{"compound": "ZrCl4 adsorbed on bare Rh(111)", "system": "coverage 1.01 per nm², intact", "method": "vdW-DF2", "shortest Zr-Rh bond length between adsorbate and surface [Å]": 2.52}